Computed values

Ca$_2$NbO$_4$ in Pbca, (0 0 1) surface plane / r2SCAN meta-GGA / ionization potential 1.06 eV
GeNiV$_6$ in Pm$\bar{3}$ / DFT (PBEsol) (remark: the magnetic order is undecided) / maximum local magnetic moment 0.19 μ_B / magnetisation μ$_{0M}$ 0.17 T / magnitude of the spin polarisation P at the Fermi energy 4 % / FM stabilisation energy against the most favourable competing order 1 meV per magnetic atom